Crystal	Symmetry	observed	Method	Remark	Formation energy [eV per atom]
tetragonal RuSi2	P4/mmm	RuSi2 (phase not stated): formation enthalpy -16 kcal/mol (298 K)	r²SCAN	-	-0.40
monoclinic NaAlSiO4	C2	NaAlSiO4 (carnegieite): formation enthalpy -2104.3 kJ/mol (298 K)	revTPSS	doubtful: it includes the strain energy of another functional's geometry	-2.72
monoclinic SnSiS2Se2	C2/m	-	r²SCAN+D3(BJ)	-	-0.45
monoclinic Sr2TiIrO6	C2/m	-	PBEsol	-	-2.51
MgHg2Zn3Se6	Pmm2	-	vdW-DF-cx	doubtful: it includes the strain energy of another functional's geometry	-0.58
rhombohedral FeCoNi3	R3m	-	BEEF-vdW	doubtful: it includes the strain energy of another functional's geometry	0.00
HfSnPt2S8	C2/c	-	PBEsol	-	-0.68
MgLi2SnS4	I-42m	-	MACE-MPA-0 (machine-learned potential)	-	-1.05
tetragonal Ta8GaP3	P422	-	r²SCAN	-	-0.58
monoclinic Nb2Sn3Se10	C2/m	-	rev-vdW-DF2	-	-0.51
FeNi2Al3	P4/mmm	-	WC	doubtful: it includes the strain energy of another functional's geometry	-0.58
orthorhombic MgNiGe2	Cmcm	-	r²SCAN	-	-0.16
Cr3Al2Ga2	Cmmm	-	PBEsol	-	0.11
hexagonal Ti2ZrRuN4	P-6m2	-	RPA@r²SCAN	-	-0.85
Sb4O3	R-3m	-	MACE-MPA-0 (machine-learned potential)	doubtful: it includes the strain energy of another functional's geometry	-0.69
Li2PbF6	P-31m	-	BLYP	-	-2.53
tetragonal FeAlGe	P4/nmm	-	LDA	-	-0.28
tetragonal CaMgTl2Al	I-4m2	-	HSE06	doubtful: it includes the strain energy of another functional's geometry	-0.16
orthorhombic MgSnS2	Pmmm	-	r²SCAN	-	-0.96
trigonal NaAgBaMnV2O8	P3m1	-	rMS-RPBEl	doubtful: it includes the strain energy of another functional's geometry	-2.03
rhombohedral Ge5STe4	R-3m	-	MS2	-	-0.06
rhombohedral BeMg6Te7	R3	-	WC	doubtful: it includes the strain energy of another functional's geometry	-0.75
rhombohedral Mg7S5Se2	R-3m	-	HSE06	doubtful: it includes the strain energy of another functional's geometry	-1.51
tetragonal Sc2PtAl4Ge2	I4/mmm	-	TPSS	doubtful: it includes the strain energy of another functional's geometry	-0.67
monoclinic Sb2Te3	P21/m	Sb2Te3 (trigonal, R-3m): formation enthalpy -57 kJ/mol	MACE-MPA-0+D3(BJ) (machine-learned potential)	doubtful: it relaxed to a cell whose proportions differ from the given one's by over 8%	-0.06
Pt4Te3Se5	Pm	-	SevenNet-l3i5 (machine-learned potential)	-	-0.35
monoclinic Mg4Ag2Au4InGa	P2/m	-	LDA	doubtful: it includes the strain energy of another functional's geometry	-0.41
rhombohedral B5AlN4P2	R3	-	RPA@r²SCAN	-	-0.62
monoclinic SrTiAs2O8	C2/c	-	PBEsol	-	-2.09
InAl4PSb4	I-4	-	r²SCAN	-	-0.32
Ge2SnS3Se3	P3m1	-	HSE06	doubtful: it includes the strain energy of another functional's geometry	-0.22
orthorhombic V4CrMo	Cmmm	-	PET-OMat-S (machine-learned potential)	-	-0.04